crystal & case & theory & remark & indium-115 quadrupolar coupling C_Q [MHz] \\
\hline
glassy InGaZnO$_{4}$ & In atom (bonded to 5 O at 2.06 to 2.26 Å), defect-free, melt-quenched sample 7 & r²SCAN with semicore states & such values missed their lab check, which had only other elements; a learned potential made the glass; the sign means little, as η is near 1 & 283 \\